Calculated properties

Compound	Symmetry	Functional	Incompressibility [GPa]
BaCa₂O₃	Immm, #71	PBEsol	86